Computed values

* CH3-terminated amorphous SiO2 (4.1 Si-CH3 nm⁻²), Cl atom (bonded to Zr; Cl-Zr 2.34 Å; one of 2 alike) of intact adsorbed ZrCl4, adsorbed at an areal density of 0.69/nm²: PBEsol ΔSCF on r²SCAN+rVV10 geometries (remark: not checked against measurements; one small patch, and a learned potential made the glass; at best metastable, as a reacted form is lower) Cl 2p3/2 CLS vs. Zr-bonded Cl in gas-phase ZrCl4 -2.36 eV